DFT results

compound	space group	case	theory	result
La4NiO8	No. 65	+1% uniaxial strain along [001], other dimensions held	r2SCAN meta-GGA	strain energy E_s 0.674 meV atom⁻¹; uniaxial stress σ (positive in tension) 1.915 GPa
Ta3HfO8	I4/mmm	-	r2SCAN meta-GGA	formation energy per atom -2.8 eV atom⁻¹
beta-arsenic(III) telluride	No. 166	+0.75% biaxial strain in the (0001) plane	r2SCAN+D3(BJ)	strain energy E_s 0.876 meV atom⁻¹; average in-plane stress (tensile positive) 0.676 GPa
Ba3Sb2P	No. 189	-	SCAN	CBM effective mass 0.18 m0